Formula	Case	Method	Remark	Result
amorphous HfO2 surface with an OH density of 6.7 nm⁻²	reaction O-H* + MoO2Cl2 → O-MoO2Cl* + HCl at a full inhibitor layer of butanethiol (bound by BuSH + OH* → C4H9S* + H2O; 3.3 per nm²), less one molecule per cell,, 1.19 nm² supercell, gas pressure 10 Pa	transition-state theory on r2SCAN+rVV10	not checked against measurements; one patch of a glass that a learned potential made; with estimated vibrations	log10 of the net rate per site in s⁻¹ at 250 °C, ignoring competing reactions 4.2; log10 of the net rate per site in s⁻¹ at 400 °C, ignoring competing reactions 3.7; log10 of the net rate per site in s⁻¹ at 550 °C, ignoring competing reactions 2.9
amorphous SiO2 surface with an OH density of 4.1 nm⁻²	reaction O-H* + AlMe2(OiPr) → O-AlMe(OiPr)* + CH4 (AlMe2(OiPr) = isopropoxodimethylaluminium) at a full inhibitor layer of (dimethylamino)trimethylsilane (bound by SiMe3(NMe2) + H* → SiC3H9* + C2H7N; 2.8 per nm²), 1.45 nm² supercell, gas pressure 10 Pa	transition-state theory on r2SCAN+rVV10	not checked against measurements; one patch of a glass that a learned potential made; the slab has a lower form; with estimated vibrations	log10 of the net rate per site in s⁻¹ at 150 °C, ignoring competing reactions -6.6; log10 of the net rate per site in s⁻¹ at 250 °C, ignoring competing reactions -6.1; log10 of the net rate per site in s⁻¹ at 350 °C, ignoring competing reactions -5.8
a-Si3N4 with 4.3 F/nm² and 4.3 NH/nm²	reaction Ru(tmm)(CO)3 → RuC7H6O3* (in which the surface's Si-N bond parts; Ru(tmm)(CO)3 = tricarbonyl(trimethylenemethane)ruthenium), 1.16 nm² supercell, gas pressure 10 Pa	transition-state theory on HSE06-D3(BJ)//r2SCAN+rVV10	r2SCAN+rVV10 missed its lab check on sticking probabilities; its edge-sharing tetrahedra may be unusually reactive; one patch of a glass that a learned potential made; the product can fall back, so it assumes a further step that takes 1 s; the slab has a lower form; with estimated vibrations	log10 of the net rate per site in s⁻¹ at 150 °C, ignoring competing reactions -16.6; log10 of the net rate per site in s⁻¹ at 250 °C, ignoring competing reactions -13.6; log10 of the net rate per site in s⁻¹ at 350 °C, ignoring competing reactions -12.2; log10 of the net rate per site in s⁻¹ at 450 °C, ignoring competing reactions -12.2
clean W(110)	reaction Hf(NMe2)4 → Hf(NMe2)3* + NMe2* (Hf(NMe2)4 = tetrakis(dimethylamido)hafnium) at a full inhibitor layer of acetylacetone (enol) (bound by Hacac → C5H7O2* + ½ H2; 2.7 per nm²), 1.48 nm² supercell, gas pressure 10 Pa	transition-state theory on optB88-vdW//r2SCAN+rVV10	not checked against measurements; an unconfirmed saddle; the inhibitors move aside, over an unknown barrier; the product can fall back, so it assumes a further step that takes 1 s; with estimated vibrations	log10 of the net rate per site in s⁻¹ at 150 °C, ignoring competing reactions -21.1; log10 of the net rate per site in s⁻¹ at 250 °C, ignoring competing reactions -18.4; log10 of the net rate per site in s⁻¹ at 350 °C, ignoring competing reactions -17.3
amorphous Al2O3 surface with an OH density of 7.2 nm⁻²	reaction MoCl5 → MoCl4* + Cl* at a full inhibitor layer of pivalic acid (bound by tBuCOOH + OH* → C5H9O2* + H2O; 3.6 per nm²), less one molecule per cell,, 1.11 nm² supercell, gas pressure 10 Pa	transition-state theory on HSE06-D3(BJ)//r2SCAN+rVV10	not checked against measurements; a surface atom is drawn up, over an unknown barrier; from a constrained structure, not a true saddle; in the adsorbed product the ligand only bridges to the surface; one patch of a glass that a learned potential made; other bonds change too; the constraint may raise the top; the slab has a lower form; with estimated vibrations	log10 of the net rate per site in s⁻¹ at 250 °C, ignoring competing reactions -1.5; log10 of the net rate per site in s⁻¹ at 400 °C, ignoring competing reactions -1.7; log10 of the net rate per site in s⁻¹ at 550 °C, ignoring competing reactions -1.8
clean Ru(0001)	reaction HfCl4 → HfCl3* + Cl* at a full inhibitor layer of acetic acid (bound by AcOH → C2H3O2* + ½ H2; 7.6 per nm²), 1.57 nm² supercell, gas pressure 10 Pa	transition-state theory on rev-vdW-DF2//r2SCAN+rVV10	not checked against measurements; the inhibitors move aside, over an unknown barrier; the product can fall back, so it assumes a further step that takes 1 s; with estimated vibrations	log10 of the net rate per site in s⁻¹ at 150 °C, ignoring competing reactions -27.5; log10 of the net rate per site in s⁻¹ at 250 °C, ignoring competing reactions -24.8; log10 of the net rate per site in s⁻¹ at 350 °C, ignoring competing reactions -22.9